First-principles data

glassy SiTaScOxNy (Si:Ta:Sc = 58:31:11, O:N = 70:30) / HSE06 hybrid DFT (remark: a learned potential made the glass) / calculated gap with tail states 3.81 eV
glassy Zn0.7Zr0.3O1.3 / r2SCAN meta-GGA (remark: a learned potential made the glass) / static dielectric constant 18.8